Computed values

At the SG4 level, Br2 I2 Li2 Zn1 (P1, triclinic) shows an effective mass of electrons of 0.38 mₑ.
At the r2SCAN level, Al4 As3 Na4 P1 (P1, triclinic) shows an effective mass of electrons of 0.35 mₑ.